Q: What does PBEsol at r2SCAN's lattice give for a C_O-Ga_Al pair in alpha-aluminium oxide (R-3c) (defect charge +3, C1 point symmetry)?
A: The ⟨d(C–O)⟩ over 2 O neighbors of the defect C is 1.417 angstrom.